First-principles data

Formula  Case  Functional  Remark  Result
clean α-Al2O3(0001) surface with an adsorbed Cu_2 cluster  most stable isomer lying flat on the surface  r2SCAN+rVV10  the flat form isn't level  shortest Cu-Cu distance within the cluster 2.26 Å; shortest distance to a surface O atom 1.98 Å; net Bader charge on the cluster -0.01 e; net Hirshfeld spin moment on the cluster 0.0 μB; adhesion energy against the free cluster frozen in this shape (positive if bound) 2.51 eV
Cu_2 on TiN(111) whose next N layer is fully replaced by F  most stable isomer lying flat on the surface  r2SCAN+rVV10  an idealized termination  shortest Cu-Cu distance within the cluster 2.18 Å; shortest distance to a surface F atom 2.74 Å; net Bader charge on the cluster 0.11 e; net Hirshfeld spin moment on the cluster 0.0 μB; adhesion energy against the free cluster frozen in this shape (positive if bound) 0.31 eV
a 3-atom Cu cluster on α-cristobalite SiO2(101) with 2.4 OSiMe3 and 2.4 OH per nm²  lowest flat-lying form  r2SCAN+rVV10  may include a change of the surface itself; an atom lies within the surface; the flat form isn't level  shortest Cu-Cu distance within the cluster 2.25 Å; shortest distance to a surface H atom 1.86 Å; net Bader charge on the cluster 0.13 e; net Hirshfeld spin moment on the cluster 0.7 μB; adhesion energy against the free cluster frozen in this shape (positive if bound) 1.58 eV
adsorbed copper cluster of 2 atoms on single-layer WS2  most stable three-dimensional or standing geometry  r2SCAN+rVV10  -  shortest Cu-Cu distance within the cluster 2.22 Å; shortest distance to a surface S atom 2.28 Å; net Bader charge on the cluster 0.18 e; net Hirshfeld spin moment on the cluster 0.0 μB; adhesion energy against the free cluster frozen in this shape (positive if bound) 1.54 eV
a 2-atom Cu cluster on monolayer MoS2  lowest flat-lying form  r2SCAN+rVV10  -  shortest Cu-Cu distance within the cluster 2.32 Å; shortest distance to a surface S atom 2.25 Å; net Bader charge on the cluster 0.53 e; net Hirshfeld spin moment on the cluster 0.0 μB; adhesion energy against the free cluster frozen in this shape (positive if bound) 1.87 eV
clean distorted cubic TaN(100) surface with an adsorbed Cu_2 cluster  most stable isomer lying flat on the surface  DFT-PBEsol  a soft, vacancy-free slab, unlike the real crystal  shortest Cu-Cu distance within the cluster 2.32 Å; shortest distance to a surface N atom 1.93 Å; net Bader charge on the cluster -0.14 e; net Hirshfeld spin moment on the cluster 0.0 μB; adhesion energy against the free cluster frozen in this shape (positive if bound) 3.37 eV
2-atom Cu nucleus on an Ir(111) substrate  most stable isomer lying flat on the surface  r2SCAN+rVV10  -  shortest Cu-Cu distance within the cluster 2.55 Å; shortest distance to a surface Ir atom 2.47 Å; net Bader charge on the cluster 0.46 e; net Hirshfeld spin moment on the cluster 0.0 μB; adhesion energy against the free cluster frozen in this shape (positive if bound) 5.60 eV
copper cluster (n = 3) on a bare AlN(10-10) substrate  most stable three-dimensional or standing geometry  r2SCAN+rVV10  the heaped form may be barely stable, or a saddle  shortest Cu-Cu distance within the cluster 2.29 Å; shortest distance to a surface N atom 1.88 Å; net Bader charge on the cluster 0.11 e; net Hirshfeld spin moment on the cluster 0.3 μB; adhesion energy against the free cluster frozen in this shape (positive if bound) 4.16 eV
5-atom Cu cluster on Si(100)-(2×1):H with one H on each dimer atom  most stable isomer lying flat on the surface  r2SCAN+rVV10  -  shortest Cu-Cu distance within the cluster 2.35 Å; shortest distance to a surface H atom 1.66 Å; net Bader charge on the cluster 0.02 e; net Hirshfeld spin moment on the cluster 0.2 μB; adhesion energy against the free cluster frozen in this shape (positive if bound) 5.23 eV
copper cluster (n = 2) on a bare TiC(100) substrate  most stable three-dimensional or standing geometry  r2SCAN+rVV10  -  shortest Cu-Cu distance within the cluster 2.21 Å; shortest distance to a surface C atom 1.88 Å; net Bader charge on the cluster -0.09 e; net Hirshfeld spin moment on the cluster 0.0 μB; adhesion energy against the free cluster frozen in this shape (positive if bound) 2.53 eV
5-atom copper cluster adsorbed on the hydrogen-passivated 4H-SiC(0001) surface (one H per outermost Si)  most stable isomer lying flat on the surface  r2SCAN+rVV10  the flat form isn't level  shortest Cu-Cu distance within the cluster 2.32 Å; shortest distance to a surface H atom 1.58 Å; net Bader charge on the cluster 0.09 e; net Hirshfeld spin moment on the cluster 0.7 μB; adhesion energy against the free cluster frozen in this shape (positive if bound) 1.66 eV
adsorbed Cu 3-mer on clean rutile-type TiO2(110)  most stable isomer lying flat on the surface  r2SCAN+rVV10  depends on the slab's thickness  shortest Cu-Cu distance within the cluster 2.29 Å; shortest distance to a surface O atom 1.91 Å; net Bader charge on the cluster 0.87 e; net Hirshfeld spin moment on the cluster 0.0 μB; adhesion energy against the free cluster frozen in this shape (positive if bound) 3.91 eV
4-atom Cu nucleus on a Mo(110) substrate  most stable three-dimensional or standing geometry  r2SCAN+rVV10  -  shortest Cu-Cu distance within the cluster 2.36 Å; shortest distance to a surface Mo atom 2.51 Å; net Bader charge on the cluster -0.74 e; net Hirshfeld spin moment on the cluster 0.0 μB; adhesion energy against the free cluster frozen in this shape (positive if bound) 8.97 eV
Cu ad-cluster of 3 atoms on Cu(100)  most stable isomer lying flat on the surface  r2SCAN+rVV10  -  shortest Cu-Cu distance within the cluster 2.46 Å; shortest distance to a surface Cu atom 2.38 Å; net Bader charge on the cluster -0.11 e; net Hirshfeld spin moment on the cluster 0.0 μB; adhesion energy against the free cluster frozen in this shape (positive if bound) 7.80 eV
copper cluster (n = 2) on a bare ZrN(100) substrate  most stable isomer lying flat on the surface  r2SCAN+rVV10  -  shortest Cu-Cu distance within the cluster 2.31 Å; shortest distance to a surface N atom 1.94 Å; net Bader charge on the cluster -0.44 e; net Hirshfeld spin moment on the cluster 0.0 μB; adhesion energy against the free cluster frozen in this shape (positive if bound) 3.50 eV
a 2-atom Cu cluster on bare C54-TiSi2(001)  lowest form found, including any reaction with the surface  r2SCAN+rVV10  it reacts with the surface, and a lower structure may well be missing; the thin slab distorts; the surface is metastable, as it has a lower form  shortest Cu-Cu distance within the cluster 2.51 Å; shortest distance to a surface Si atom 2.20 Å; net Bader charge on the cluster -0.92 e; net Hirshfeld spin moment on the cluster 0.0 μB; adhesion energy against the free cluster frozen in this shape (positive if bound) 6.27 eV